Within PET-OMat-S (machine-learned potential), Fe5Ge3 in Im-3m, cubic is found to have a volume of 11.6 A^3/atom.
Within r2SCAN meta-GGA, sodium thioarsenate in Pmn21, orthorhombic is found to have a volume of 26.9 A^3/atom.
Within DFT (PBEsol), AlAgSiTe3Se in P1, triclinic is found to have a volume of 28.2 A^3/atom.
VLaSrO4 in Cmcm, orthorhombic was studied in r2SCAN meta-GGA, where its volume equals 13.4 A^3/atom.
Al4CuPt in C2/m, monoclinic was studied in DFT (PBEsol), where its volume equals 16.4 A^3/atom.
Within SevenNet-0 (machine-learned potential), Ni3Rh in Pm-3m, cubic is found to have a volume of 11.8 A^3/atom.
Hf2CaSrSb4 in P2/m, monoclinic was studied in PET-OMat-S (machine-learned potential), where its volume equals 29.2 A^3/atom.
Rh4FeHfMg2 in P4/mmm, tetragonal was studied in DFT (PBEsol), where its volume equals 14.7 A^3/atom.
K2AuAgO4 in Amm2 was studied in DFT (PBEsol), where its volume equals 19.0 A^3/atom.
NiCdF4 in Cmmm, orthorhombic was studied in DFT (PBEsol), where its volume equals 13.0 A^3/atom.
Within DFT (PBEsol), Sc2ZrO in Cmmm is found to have a volume of 17.0 A^3/atom.
Within r2SCAN meta-GGA, AuAg3Ca2Si2S8 in P2, monoclinic is found to have a volume of 21.6 A^3/atom.
Al4GaN5 in Imm2, orthorhombic was studied in HSE06 hybrid DFT, where its volume equals 10.6 A^3/atom.
Sn3Ca12SiO4 in P4/mmm, tetragonal was studied in r2SCAN meta-GGA, where its volume equals 22.1 A^3/atom.
Pb2RuNaO6 in P21/c, monoclinic was studied in DFT (PBEsol) (remark: doubtful), where its volume equals 13.0 A^3/atom.
Ni5Rh4Co2 in P-1, triclinic was studied in MACE-MPA-0 (machine-learned potential), where its volume equals 12.4 A^3/atom.
Within DFT (PBEsol), BaSbP2 in C2/m, monoclinic is found to have a volume of 26.5 A^3/atom.
Within mBEEF, Fe4Te3SeS4 in Cm is found to have a volume of 16.9 A^3/atom.
Within MACE-MPA-0 (machine-learned potential), BiCuO3 in Pnma, orthorhombic is found to have a volume of 13.1 A^3/atom.
Al2BNAsP in Cm, monoclinic was studied in r2SCAN meta-GGA, where its volume equals 14.6 A^3/atom.
Within HSE06 hybrid DFT, Zr3Al4O12 in R-3, rhombohedral is found to have a volume of 10.4 A^3/atom.
Within r2SCAN meta-GGA, Al4Au8Ca3Sr in Imm2, orthorhombic is found to have a volume of 21.7 A^3/atom.
GaAl3In2N2As4 in P1, triclinic was studied in DFT (PBEsol), where its volume equals 19.5 A^3/atom.
Within AM05, barium oxide in F-43m, cubic is found to have a volume of 25.7 A^3/atom.
Within PET-MAD-S 1.6 (machine-learned potential), Hg4Zn3STe6 in Cm, monoclinic is found to have a volume of 30.8 A^3/atom.
Ag3K3SbAs in R3m, rhombohedral was studied in DFT-LDA, where its volume equals 26.6 A^3/atom.
Within DFT (PBEsol), Pd3Te4 in C2/m is found to have a volume of 22.7 A^3/atom.
γ-lithium iron(III) oxide was studied in r2SCAN meta-GGA, where its volume equals 8.9 A^3/atom.
cobalt(II) fluorosulfate in P-3, trigonal was studied in rVV10, where its volume equals 13.3 A^3/atom.
Within DFT (PBEsol), Ir5Y in P6/mmm, hexagonal is found to have a volume of 17.0 A^3/atom.
IrFe6Ru2 in Immm was studied in DFT (PBEsol) (remark: doubtful), where its volume equals 11.6 A^3/atom.
CuPt3 in R-3m, rhombohedral was studied in MEAM (force field), where its volume equals 14.4 A^3/atom.